First-principles data

Compound, System, Method, Remark, Result
"InGaZnO4 (amorphous, low density, 4.75 g/cm³)", "O atom (neighbours Ga at 1.85 Å (which has 4 O), Ga at 1.88 Å (4 O), In at 2.20 Å (6 O)), pristine, quenched model 6, 1 eV broadening, energies calibrated against the measured ZnO peak", r2SCAN with a full core hole, not checked against measurements; a learned potential made the glass, maximum cross-section σ_max of the 1st of 2 O K-edge absorption peaks 1.14 Mb; maximum cross-section σ_max of O K-edge absorption peak 2 of 2 0.90 Mb
a-Ga-Zn-O (cation ratio Ga:Zn = 1:5), "O atom (bonded to 1 Ga and 2 Zn at 1.82 to 1.93 Å), melt-quench model no. 5, without defects", LAK on r2SCAN geometries, such values missed their lab check; a learned potential made the glass, C_Q (e²qQ/h) of ¹⁷O 5.48 MHz